Simulation summary

Formula & Symmetry & Case & Theory & Remark & Result \\
\hline
Y3Zn9Al2 & C2/m & Ge substituting for Al, 1 in 4 & r2SCAN & - & DOS within ~0.4 eV of E$_{F}$ 0.406 states/eV per atom \\
HgGeF$_{6}$ & R$\bar{3}$, no. 148 & Ag at the Hg position, 1 in 4 & HSE06 & doubtful & computed largest gap near E$_{F}$ 2.272 eV \\
GaGe2Sb & I-42d & - & PET-OMat-S (machine-learned potential) & - & volume per atom 27 Å³ per atom \\
HfTi$_{2}$NbN$_{4}$ & P4mm, no. 99 & C at the N position (next to 1 Hf, 4 Nb and 1 Ti), 1 in 16 & r2SCAN & - & DOS within ~0.4 eV of E$_{F}$ 0.398 states/eV per atom \\
YSbO$_{3}$ & R3m, no. 160 & - & HSE06 & - & heat of formation -2.5 eV/atom \\
MnPtF$_{6}$(10$\bar{1}$0) surface & R$\bar{3}$, no. 148 & 4.5 Å film & HSE06 & not the ground state & computed band gap 1.2 eV \\
SrAu$_{2}$In & P6$_{3}$/mmc, no. 194 & neutral interstitial H, 32-atom cell & r2SCAN & - & DOS within ~0.4 eV of E$_{F}$ 0.413 states/eV per atom \\
Rb$_{2}$Ag$_{2}$GeS$_{4}$ & C2/c, no. 15 & As at the S position (site 2 of 2), 1 in 16 & r2SCAN & - & total spin moment per cell 1 μB; maximum atom-resolved spin moment 0.311 μB \\
LiCu2TaSe4 & P-42m & - & SevenNet-0 (machine-learned potential) & - & G$_{VRH}$ 9.39 GPa; Hill-averaged Young's modulus 23.96 GPa; elastic stiffness c11 49.05 GPa; elastic stiffness c12 14.02 GPa; elastic stiffness c13 4.94 GPa; elastic stiffness c33 25.55 GPa \\
Cs$_{6}$AgAu$_{3}$I$_{2}$ & C2, no. 5 & - & PBEsol & - & hole effective mass m$_{h}$* harmonically averaged over directions 1.952 m0; ΔE$_{mix}$ vs. C2/c Cs$_{3}$Au$_{2}$I and C2/c Cs$_{3}$Ag$_{2}$I 0.375 meV per atom \\
ScIrAl$_{2}$ & Cmcm, no. 63 & - & r²SCAN+SOC & - & volume per atom 17 Å³ per atom \\
ScFe$_{5}$Ga$_{7}$ & Cm, no. 8 & neutral Sc-on-Ga antisite (next to 5 Fe, 5 Ga and 2 Sc), 26-atom cell, from the pure elements & MACE-MPA-0 (machine-learned potential) & - & defect formation energy 0.3 eV \\
Sr$_{2}$H$_{2}$BrI & P4mm, no. 99 & - & r2SCAN & - & cell length a 4.257 Å; cell parameter along the c axis 8.055 Å \\
TaRh$_{2}$Al & P4/mmm, no. 123 & - & HSE06 & - & computed band gap 0.0 eV \\
RbMoTeO$_{6}$ & P312, no. 149 & - & PBEsol & - & heat of formation -1.7 eV/atom \\
AgHg$_{2}$GaTe$_{4}$ & I$\bar{4}$2m, no. 121 & - & BEEF-vdW & - & computed HOMO-LUMO energy gap ΔE$_{HL}$ 0.036 eV \\
Sc$_{4}$ZrRh$_{5}$ & P4/mmm, no. 123 & - & PET-OMat-S (machine-learned potential) & - & G$_{VRH}$ 54.13 GPa; Hill-averaged Young's modulus 143.5 GPa; elastic stiffness c11 209.6 GPa; elastic stiffness c12 93.28 GPa; elastic stiffness c13 103.6 GPa; elastic stiffness c33 213.5 GPa \\
MoCr & - & (010) thin film, about 11 Å thick ({110} on the underlying cubic axes), with Ti for the outermost Cr & SOGGA & - & E$_{vac}$ − E$_{F}$ 4.8 eV \\
YPd5Ga & P4/mmm & neutral Y vacancy, 28-atom cell & r2SCAN & - & DOS within ~0.4 eV of E$_{F}$ 0.550 states/eV per atom \\
Sc$_{3}$Se$_{2}$S(001) surface & Immm, no. 71 & 5.7 Å film & r²SCAN+SOC & - & E$_{vac}$ − E$_{F}$ 3.1 eV \\
UAsTe & P4/nmm, no. 129 & neutral U vacancy, 24-atom cell & r2SCAN & - & DOS within ~0.4 eV of E$_{F}$ 0.764 states/eV per atom; DOS spin polarization near E$_{F}$ 71.02 %; total spin moment per cell 14.74 μB; maximum atom-resolved spin moment 2.203 μB \\
La$_{2}$Ni$_{3}$ZnSi$_{4}$ & P$\bar{4}$m2, no. 115 & neutral Si vacancy (site 3 of 3), 30-atom cell & PBEsol & - & DOS within ~0.4 eV of E$_{F}$ 0.520 states/eV per atom \\
TaPd$_{6}$Al & P4/mmm, no. 123 & neutral Ta vacancy, 32-atom cell & PBEsol & - & DOS within ~0.4 eV of E$_{F}$ 0.592 states/eV per atom \\
Ni4Au3 & I4/mmm & (001) surface, 12.1 Å film & PBEsol & - & net magnetization 0.3 Bohr magnetons per atom \\
LiAgAl$_{2}$Se$_{4}$ & I$\bar{4}$, no. 82 & - & vdW-DF-cx & - & heat of formation -0.8 eV/atom \\
Mg$_{3}$Pd$_{12}$Ga & P4/mmm, no. 123 & neutral Pd vacancy (site 4 of 5), 32-atom cell & PBEsol & - & DOS within ~0.4 eV of E$_{F}$ 0.789 states/eV per atom \\
Mg$_{2}$Ti$_{3}$AlS$_{8}$ & R$\bar{3}$m, no. 166 & neutral Al-on-Ti antisite, 28-atom cell, from the pure elements & MACE-MPA-0 (machine-learned potential) & - & defect formation energy 0.6 eV \\
Sr5Tl3 & Fmmm & neutral Tl vacancy (10-fold site), 32-atom cell & PBEsol & - & DOS within ~0.4 eV of E$_{F}$ 1.112 states/eV per atom \\
MgIrZn & I4mm, no. 107 & - & PBEsol & without LO-TO splitting & top zone-centre optical mode 311 cm-1 \\
InAl$_{4}$P$_{3}$Sb$_{2}$ & R3m, no. 160 & - & sX-LDA & - & computed minimum direct energy gap 0.787 eV \\
MoVS$_{3}$Se & Pmm2, no. 25 & P at the S position (site 2 of 3), 1 in 12 & HSE06+D3(BJ) & - & DOS within ~0.4 eV of E$_{F}$ 0.261 states/eV per atom \\
Cs2PdHgCl6 & I4/mmm & (100) surface, 3.7 Å film & r2SCAN & - & electron affinity (EA) 4.1 eV \\